Simulation summary

- Ca/Zr co-substituted wurtzite AlN with cation-site fractions of 8.33% Ca and 8.33% Zr, biaxially strained (-3%) (0001) film, single Al40Ca4Zr4N48 SQS, coherent polarization reversal through the layered hexagonal phase: r2SCAN+rVV10 average anion displacement during polarization switching, measured against the cations 1.282 Å, path-averaged effective charge of an anion -2.92 e